DFT results

Task: estimate the r2SCAN+D3(BJ) result for AgC6F5 (space group Cmcm) (+3.38% shear strain between [001] and [100]).
Answer: hole conductivity effective mass (directional harmonic mean) 0.962 m_e, strain energy Es 0.182 meV/atom and shear component of the stress tensor 0.130 GPa

Task: estimate the HLE16 result for tetragonal strontium copper oxide (SrCu₂O₂) (space group I4₁/amd, tetragonal).
Answer: electron band mass 0.81 m_e